formula & space group & system & theory & result & experiment \\
\hline
orthorhombic PdSb$_{2}$ & Pnnm, #58 & +2.4% strain along [010], no Poisson relaxation & r²SCAN & density of electronic states g(E) within roughly 0.2 eV on either side of the Fermi level 0.382 states/eV per atom; E$_{strained}$ − E$_{unstrained}$ 7.434 meV atom⁻¹; uniaxial stress (+ tensile, − compressive) 3.983 GPa & - \\
1T-MnSe$_{2}$ & - & +1.5% (0001) biaxial strain & r²SCAN & density of electronic states g(E) within roughly 0.2 eV on either side of the Fermi level 0.278 states/eV per atom; ⟨v$_{F}$⟩ 4.779 10⁵ m/s; spin polarization P close to the Fermi level 77.97 %; largest local magnetic moment (spin contribution) 3.485 μB & unstrained MnSe2 (pyrite, Pa-3): ordered moment 5 μB (for Mn) \\